* Ba3HfGeO7 (I4mm): vdW-DF-cx (remark: doubtful: it includes the strain energy of another functional's geometry) enthalpy of formation -2.99 eV/atom
* Pd2Pb (P6_3/mmc, No. 194), -2% (0001) biaxial strain: r2SCAN (remark: doubtful: the average over energy may be far from the value at the Fermi level itself, and can even change the other way) density of states within about 0.2 eV of the Fermi energy 0.475 states/eV per atom